First-principles data

HSE06 run on Ti6AuAs2 (P-62m, hexagonal) finished: formation energy per atom = -0.69 eV atom⁻¹
PBEsol run on Nb2W3Cr4 (P-3m1, trigonal) finished: formation energy per atom = 0.03 eV atom⁻¹
SG4 run on ZrWVN2 (Cc, monoclinic) finished: formation energy per atom = -0.97 eV atom⁻¹
PET-OMAD-S (machine-learned potential) run on ZrTi2Ru (P4mm, tetragonal) finished: formation energy per atom = -0.29 eV atom⁻¹
mBEEF run on Ru2NiAl3 (Cmmm, orthorhombic) (remark: doubtful: it includes the strain energy of another functional's geometry) finished: formation energy per atom = -0.89 eV atom⁻¹
PBEsol run on Sc4PAsSb2 (P2/m) finished: formation energy per atom = -1.22 eV atom⁻¹
WC run on Cu2ScGaS4 (I-4, tetragonal) finished: formation energy per atom = -0.91 eV atom⁻¹
vdW-DF2 run on MoWPt10 (C2/m, monoclinic) finished: formation energy per atom = -0.17 eV atom⁻¹
r2SCAN run on ZrTaC2 (P4mm, tetragonal) finished: formation energy per atom = -0.91 eV atom⁻¹
PBEsol run on Sc2SnO (R-3m, rhombohedral) finished: formation energy per atom = -1.82 eV atom⁻¹
LDA run on KNO3 (R32) finished: formation energy per atom = -1.33 eV atom⁻¹ [experiment: KNO3 (α, orthorhombic, G0_2, Pnma): formation enthalpy = -494.63 kJ/mol (298 K)]
HSE06 run on La3Au3Bi2SbH3 (R3, rhombohedral) finished: formation energy per atom = -0.76 eV atom⁻¹